DFT results

Crystal & Space group & Theory & Result \\
\hline
Fe8 Nb1 Zr3(001) surface & P$\bar{4}$m2, No. 115 & r2SCAN+rVV10 & specific surface energy 2.8 J m⁻² \\
Al1 Ge1 Mn6 Ti4 & Amm2, No. 38 & r2SCAN & volume 15 Å^3/atom \\